Computed values

WC run on Tl₂HgSnTe₄(1 0 0) slab (I4̄2m), thickness t = 12.6 Å finished: electron affinity = 4.57 eV
PBEsol+D3(BJ) run on LiNaPb₂BrCl₅ (P1) finished: computed band gap = 3.54 eV
r2SCAN meta-GGA run on ordered GaAs₀.₄Sb₀.₆ (Cm), point defect V_As× (site 1 of 2), 30-atom simulation cell, with respect to the elemental phases (remark: doubtful: a label or description may not fit the structure that was computed) finished: formation energy = 3.37 eV
r2SCAN meta-GGA run on Mg₃Ge₂ (P4/mbm) finished: formation energy = -0.16 eV per atom
r2SCAN meta-GGA run on Sc₄InGaON₅ (P1), close dopant pair finished: shortest distance between the two O atoms = 3.100 Å
HSE06 hybrid DFT run on ordered AlP₀.₄As₀.₆(1 0 0) slab (C2), thickness t = 13.3 Å finished: computed band gap = 0.90 eV
r2SCAN+SOC run on D019 Ti₃In, point defect Cd_In, 1-in-6 replacement finished: substitution energy = 0.96 eV
DFT (PBEsol) run on AgAlTe2 (I-42d), Ta substituting for Al, 1 in 8 finished: net spin moment of the cell = 2 μB, largest spin moment on one atom = 1.137 μB
r2SCAN meta-GGA run on BaMnRuP₂(1 0 0) slab (I4̄m2), thickness t = 5.8 Å (remark: doubtful: it includes the strain energy of another functional's geometry) finished: surface energy = 1.34 J/m²
r2SCAN meta-GGA run on Mn₂FePtNi₄ (Cmmm) finished: magnetic moment = 1.71 μB per atom
MS1 run on Hf₆ZnSn₂ (P6̄2m) (remark: doubtful: it includes the strain energy of another functional's geometry) finished: formation energy = -0.33 eV per atom
TM run on HfAu₅(1 1 0) slab (C2/m), thickness t = 14.4 Å finished: work function = 4.98 eV